Calculated properties

## B20 RuSi, argon interstitial
DD-RSH-CAM results
remark: an unsure finite-size correction; a lower state may be missing; spin-orbit coupling matters here, and is left out; the carriers may be the host's own; may be too deep; a less sure level; a level near a band edge may be too shallow; a charge may not be stable; this method missed its lab check
transition level above valence band (+2/+1): 0.12 eV
transition level below conduction band (+2/+1): 0.35 eV
transition level above valence band (+1/0): 0.18 eV
transition level below conduction band (+1/0): 0.29 eV

## zinc-blende GaAs, complex formed by an arsenic vacancy defect and a tin atom occupying a gallium lattice site, μ_tot(q = 0) = 0 μB, μ_tot(q = -1) = 1 μB
hybrid DFT (HSE06) results
remark: the same atoms are lower as another defect
transition level above valence band (0/-1): 1.08 eV
transition level below conduction band (0/-1): 0.27 eV

## rutile TiO2 (P42/mnm), Al on Ti's site, net spin 2 μB at charge +1 and 1 μB at charge 0
hybrid DFT (HSE06) results
remark: depends on the cell's size; the host itself traps this carrier about as well
transition level above valence band (+1/0): 0.34 eV
transition level below conduction band (+1/0): 3.08 eV

## stibnite Sb2S3 (Pnma), interstitial N
DD-RSH-CAM results
remark: a lower state may be missing; a charge may not be stable; this method missed its lab check
transition level above valence band (+4/+3): 0.43 eV
transition level below conduction band (+4/+3): 1.39 eV

## α-BeO, complex formed by the hydrogen interstitial and a boron atom occupying a beryllium lattice site, lowest formation energy configuration for each q
DFT (r2SCAN) results
remark: not checked against measurements
transition level above valence band (0/-2): 6.81 eV
pressure coefficient of the transition level's height above the valence band (0/-2): 36 meV/GPa
pressure coefficient of the transition level's depth below the conduction band (0/-2): 13 meV/GPa

## Al2SbAs (P-4m2), Au on Al's site, an ordered alloy
DD-RSH-CAM results
remark: spin-orbit coupling matters here, and is left out; may be too deep; less sure for a partly filled d or f shell; a charge may not be stable
transition level above valence band (-1/-2): 1.14 eV
transition level below conduction band (-1/-2): 0.29 eV

## ordered Hf0.5Zr0.5O2 (P-1, no. 2), arsenic atom occupying an oxygen lattice site, chemically ordered alloy, 2i lattice site, neighbour shell of 1 Hf, 2 Zr and 1 O with mean radius 2.20 Å
DD-RSH-CAM results
remark: an unsure finite-size correction; this method missed its lab check
transition level above valence band (+7/+5): 2.04 eV
transition level below conduction band (+7/+5): 4.49 eV

## diamond (C), substitutional yttrium impurity, μ_tot(q = 0) = 1 μB, μ_tot(q = -1) = 0 μB
DD-r2SCAN results
transition level above valence band (0/-1): 2.50 eV
transition level below conduction band (0/-1): 3.08 eV

## 2H-MoTe2, silver interstitial
DD-RSH-CAM results
remark: a lower state may be missing; a less sure level; may be too deep; less sure for a partly filled d or f shell; this method missed its lab check
transition level above valence band (+1/0): 0.99 eV
transition level below conduction band (+1/0): 0.15 eV

## sinoite (Si2N2O), scandium atom occupying a silicon lattice site, lowest formation energy configuration for each q
hybrid DFT (HSE06) results
remark: not checked against measurements
transition level above valence band (+1/0): 0.08 eV
pressure coefficient of the transition level's height above the valence band (+1/0): 15 meV/GPa
pressure coefficient of the transition level's depth below the conduction band (+1/0): 43 meV/GPa

## tetragonal ordered Mg0.5Zn0.5Se (P-4m2, no. 115), nitrogen interstitial, ordered alloy
DD-RSH-CAM results
remark: a lower state may be missing; a charge may not be stable; this method missed its lab check
transition level above valence band (+2/+1): 0.01 eV
transition level below conduction band (+2/+1): 3.74 eV

## bixbyite In2O3 (Ia-3), Zn on In's site next to a vacancy of In, on the In site with 6 O neighbours at a mean 2.18 Å and the In site with 6 O neighbours at a mean 2.19 Å, net spin 2 μB at charge 0 and 1 μB at charge -1
HISS results
remark: this method missed its lab check
transition level above valence band (0/-1): 2.07 eV
transition level below conduction band (0/-1): 1.47 eV

## gamma-InSe (R3m, no. 160), gold interstitial
DD-RSH-CAM results
remark: a lower state may be missing; spin-orbit coupling matters here, and is left out; less sure for a partly filled d or f shell; this method missed its lab check
transition level above valence band (+1/-1): 1.29 eV
transition level below conduction band (+1/-1): 0.16 eV

## corundum (Al2O3), silver interstitial, lowest formation energy configuration for each q
hybrid DFT (HSE06) results
remark: the same atoms are lower as another defect; not checked against measurements
transition level above valence band (+2/+1): 1.90 eV
pressure coefficient of the transition level's height above the valence band (+2/+1): -4 meV/GPa
pressure coefficient of the transition level's depth below the conduction band (+2/+1): 55 meV/GPa

## cubic ordered AlSb0.125As0.875 (F-43m, no. 216), carbon interstitial, ordered alloy
r2SCAN with HSE06 band edges results
remark: a lower state may be missing; a charge may not be stable
transition level above valence band (0/-1): 1.48 eV
transition level below conduction band (0/-1): 0.18 eV

## diamond-cubic Ge (Fd-3m, no. 227), complex formed by the oxygen interstitial and a vacancy, μ_tot(q = -1) = 1 μB, μ_tot(q = -2) = 0 μB
hybrid DFT (HSE06) results
transition level above valence band (-1/-2): 0.59 eV
transition level below conduction band (-1/-2): 0.20 eV

## Cl adatom on free-standing monolayer BiOCl
r2SCAN+rVV10 results
remark: such values missed their lab check
transition level above valence band (0/-1): 1.03 eV
transition level below conduction band (0/-1): 2.17 eV
transition level relative to the vacuum level (0/-1): -6.68 eV

## CuAu-I ordered In0.5Ga0.5As, chromium atom occupying a gallium lattice site, ordered alloy, lowest-energy configuration for each charge state
DFT (r2SCAN) results
remark: one charge would lose its carrier to a band; not checked against measurements
transition level above valence band (0/-1): 0.45 eV
pressure coefficient of the transition level's height above the valence band (0/-1): 13 meV/GPa
pressure coefficient of the transition level's depth below the conduction band (0/-1): 83 meV/GPa

## rhombohedral TiBaO3, rhodium atom occupying a barium lattice site
r2SCAN with HSE06 band edges results
remark: less sure for a partly filled d or f shell; the host's gap is unsure
transition level above valence band (+3/+2): 0.64 eV
transition level below conduction band (+3/+2): 3.32 eV
transition level above valence band (+2/+1): 1.06 eV
transition level below conduction band (+2/+1): 2.90 eV

## orthorhombic Si2CN4 (Aea2, no. 41), zirconium atom occupying a silicon lattice site
r2SCAN with HSE06 band edges results
remark: less sure for a partly filled d or f shell; a charge may not be stable; an unsure finite-size correction; may be too deep; the carriers may be the host's own; the host's gap may be too narrow
transition level above valence band (-2/-3): 5.68 eV
transition level below conduction band (-2/-3): 0.09 eV

## triclinic ordered GeSe0.75S0.25 (P-1, no. 2), silicon atom occupying a sulfur lattice site, ordered alloy
r2SCAN+rVV10 with HSE06 band edges results
transition level above valence band (0/-2): 0.52 eV
transition level below conduction band (0/-2): 0.93 eV

## 4H-SiC (P63mc), Mg on Si's site next to Mg on Si's site, on the hexagonal site of Si and the quasi-cubic site of Si, net spin 2 μB at charge 0 and 3 μB at charge -1, in a metastable form at charge -1
hybrid DFT (HSE06) results
remark: the spin is unsure; may be a broken-symmetry spin state
transition level above valence band (0/-1): 0.75 eV
transition level below conduction band (0/-1): 2.39 eV

## additional platinum atom in the amorphous HfO2 matrix, cell average, taking the minimum-energy configuration from each cell
r2SCAN+rVV10 on r2SCAN geometries results
remark: not checked against measurements; a learned potential made the glass
transition level above valence band (+4/+2): 0.69 eV
transition level above valence band (+2/0): 1.87 eV
transition level above valence band (0/-1): 3.69 eV

## monoclinic ZrO2, complex formed by a germanium atom occupying a zirconium lattice site and a calcium atom occupying a zirconium lattice site, lowest formation energy configuration for each q
hybrid DFT (HSE06) results
remark: the pair may not be bound; its two charges lie on unlike sites or axes; not checked against measurements
transition level above valence band (-2/-4): 4.25 eV
pressure coefficient of the transition level's height above the valence band (-2/-4): 42 meV/GPa
pressure coefficient of the transition level's depth below the conduction band (-2/-4): -46 meV/GPa

## wurtzite ZnO (P6_3mc, no. 186), selenium atom occupying an oxygen lattice site, μ_tot(q = +2) = 0 μB, μ_tot(q = +1) = 1 μB
HISS results
remark: this method missed its lab check
transition level above valence band (+2/+1): 0.74 eV
transition level below conduction band (+2/+1): 2.72 eV

## Pb2ZrTiO6 (R3m), interstitial Pd
G₀W₀@r2SCAN + r2SCAN relaxation energies results
remark: a lower state may be missing; less sure for a partly filled d or f shell; a charge may not be stable; the host's gap is unsure; not converged with the cell's size; not checked against measurements
transition level above valence band (+2/+1): 2.25 eV
transition level above valence band (+1/0): 2.45 eV

## wurtzite AlN, complex formed by a hafnium atom occupying an aluminum lattice site and a calcium atom occupying an aluminum lattice site, lowest formation energy configuration for each q
DFT (r2SCAN) results
remark: not checked against measurements
transition level above valence band (0/-1): 4.72 eV
pressure coefficient of the transition level's height above the valence band (0/-1): 12 meV/GPa
pressure coefficient of the transition level's depth below the conduction band (0/-1): 30 meV/GPa

## zinc-blende CdTe (F-43m), Sn on Cd's site, in its lowest form at each charge
DD-r2SCAN results
remark: not checked against measurements
transition level above valence band (+2/+1): 0.74 eV
pressure coefficient of the transition level's height above the valence band (+2/+1): -3 meV/GPa
pressure coefficient of the transition level's depth below the conduction band (+2/+1): 87 meV/GPa
observed: CdTe (F-43m): defect level above the valence band = 0.8 eV (for Sn, deep donor, Sn2+/3+ level)

## monoclinic HfO2 (P2_1/c, no. 14), complex formed by a scandium atom occupying a hafnium lattice site and a niobium atom occupying a hafnium lattice site, lowest formation energy configuration for each q
DFT (r2SCAN) results
remark: not checked against measurements
transition level above valence band (0/-1): 3.38 eV
pressure coefficient of the transition level's height above the valence band (0/-1): 21 meV/GPa
pressure coefficient of the transition level's depth below the conduction band (0/-1): -16 meV/GPa

## orthorhombic ordered Mg0.5Zn0.5O (Pmc2_1, no. 26), phosphorus atom occupying an oxygen lattice site, ordered alloy, lattice site 2a, coordination shell Mg ×2, Zn ×2 at avg. 1.98 Å
r2SCAN with HSE06 band edges results
remark: the host's gap may be too narrow; this method missed its lab check
transition level above valence band (+1/0): 1.91 eV
transition level below conduction band (+1/0): 1.96 eV
transition level above valence band (0/-1): 2.83 eV
transition level below conduction band (0/-1): 1.04 eV

## MgZn7Se8 (F-43m), Ag on Mg's site, an ordered alloy
hybrid DFT (HSE06) results
remark: less sure for a partly filled d or f shell; a lower state may be missing; the host's gap may be too narrow
transition level above valence band (0/-1): 0.64 eV
transition level below conduction band (0/-1): 1.86 eV

## monoclinic Ga2O3, rhodium atom occupying a gallium lattice site, Ga site in a shell of 6 O, mean radius 2.00 Å, charge states +2 and +1 with net moments of 2 μB and 1 μB respectively
DD-r2SCAN results
transition level above valence band (+2/+1): 0.82 eV
transition level below conduction band (+2/+1): 4.72 eV